With HSE06, we obtain for SrCaZnP2 (010) (Cmc2_1) (thickness t = 8.0 Å) a calculated bandgap of 1.12 eV.